## CaAgMgSi2 (I-4m2)
rev-vdW-DF2 results
DOS within ~0.2 eV of EF: 0.194 states/eV per atom

## orthorhombic ordered Sn₀.₇₅Ge₀.₂₅O₂ (Pmmm)
rigid-ion Morse (force field) results
cell volume per atom: 11.3 Å³ per atom

## rhombohedral ordered CdS₀.₆Se₀.₂Te₀.₂ (R3m)
PET-OMat-S (machine-learned potential) results
remark: without LO-TO splitting
highest optical phonon frequency at Γ: 272 1/cm

## KAgZn3O4 (Cm)
DFT-r2SCAN results
remark: without LO-TO splitting
highest optical phonon frequency at Γ: 603 1/cm